Calculated properties

aqueous [Ga(C3H4N2)2(OH)(H2O)3]²⁺, octahedral, singlet, ligand bound by 2 ring N, protonated at ring N ×2; ligand, in any protonation state: pyrazole by B3LYP-D4/C-PCM with no outer waters => shortest bond length from Ga to the ligand's ring N 2.022 Å, longest bond length from Ga to the ligand's ring N 2.036 Å, r(Ga-OH) 1.873 Å, d$_{min}$(Ga–OH2) 2.079 Å, length of the longest gallium–water bond 2.094 Å